Calculated properties

- monoclinic (P21/c) ZrO2 with Y on 6.25% of the cation sites and compensating vacancies on 1.56% of the O sites, with the dopants filling adjacent cation planes in turn, normal to the polar phase's b axis, stress-free, Zr30Y2O63 cell: r²SCAN+rVV10 β 99.1 deg, unit-cell volume per cation site 35.38 Å³